vdW-DF-cx predicts that rhombohedral Co3Li2O8Sb (space group R-3m) has a calculated band gap of 0.69 eV.